| compound | symmetry | system | theory | remark | result |
|---|---|---|---|---|---|
| wurtzite AlN with Ca on 16.7% of the cation sites and Ti on 16.7% of the cation sites | - | (0001) film at -1% biaxial strain, one quasi-random Al32Ca8Ti8N48 cell, single domain | r2SCAN+rVV10 | - | clamped-ion piezoelectric constant e33 -0.64 C/m²; internal-strain part of the piezoelectric constant e33 1.95 C/m²; clamped-ion elastic constant C33 390 GPa |
| isolated Ca⁰–Xe⁰ atom pair | - | pair energy minus the sum of the isolated-atom energies, lowest state found | scalar-relativistic ωB97M-V | not checked against measurements | interaction energy (1.2 Å apart) 97.36 eV; interaction energy (1.3 Å apart) 70.11 eV; interaction energy (1.4 Å apart) 51.43 eV; interaction energy (1.5 Å apart) 37.53 eV; interaction energy (1.6 Å apart) 27.36 eV; interaction energy (1.8 Å apart) 14.72 eV |
| clean Mo(110) surface | - | reaction Mo(CO)6 → Mo(CO)6* (between the inhibitors) at a full inhibitor layer of butylamine (bound by BuNH2 → C4H10N* + ½ H2; 5.9 per nm²), less one molecule per cell,, 1.54 nm² supercell | r2SCAN+rVV10 | not checked against measurements | reaction energy (from the separated reactants to the adsorbed products) -3.58 eV |
| cubic Y2O3 | Ia-3 | interstitial O next to interstitial O, in its lowest form at each charge | r²SCAN | the pair may not be bound; one charge would lose its carrier to a band; not checked against measurements | transition level above valence band (+2/+1) -0.26 eV; pressure coefficient of the transition level's height above the valence band (+2/+1) -11 meV/GPa; pressure coefficient of the transition level's depth below the conduction band (+2/+1) 38 meV/GPa |
| monoclinic zirconia | P2₁/c | Ag replacing Zr, lowest-energy configuration for each charge state | r²SCAN | not checked against measurements | lowest principal value of the elastic dipole (positive if it expands the crystal) (charge -1, Fermi level at the valence band top) -0.7 eV; middle principal value of the elastic dipole (positive if it expands the crystal) (charge -1, Fermi level at the valence band top) 3.7 eV; highest principal value of the elastic dipole (positive if it expands the crystal) (charge -1, Fermi level at the valence band top) 9.7 eV |
| the gas-phase dissociative electron attachment e⁻ + Ti(CF3)Cl3 → TiCl3⁻ + CF3 | - | - | PBE0-D3(BJ)//ωB97X-D3(BJ) | not checked against measurements | thermochemical threshold energy at 0 K -0.19 eV |
| single W adatom on Cu(100) with 0.25 ML Mn substituted into the top layer | - | - | transition-state theory on PBEsol | not checked against measurements; a lower route may have been missed; the adatom is metastable, as it's lower once it enters or rearranges the surface; functionals disagree on its spin; the added element's arrangement is assumed; the prefactor is assumed, and may be tenfold off | rate per path of exchange with a surface atom (25 °C) 0.24 s⁻¹; rate per path of exchange with a surface atom (100 °C) 150 s⁻¹; rate per path of exchange with a surface atom (250 °C) 250000 s⁻¹; rate per path of exchange with a surface atom (400 °C) 1.6e+07 s⁻¹ |
| glassy InGaZnO₄ | - | Ga atom (bonded to 5 O; to 4 O without the defect; 2.53 Å from the defect) at interstitial H (charge +1; as a hydroxyl; nearest metals Ga at 2.5 Å, Zn at 2.5 Å, Zn at 2.7 Å, Ga at 2.7 Å and Ga at 2.8 Å) | r²SCAN | such values missed their lab check; a learned potential made the glass; includes a lasting rearrangement of the glass | quadrupole coupling C_Q of ⁷¹Ga -19.6 MHz; field-gradient asymmetry η 0.70 |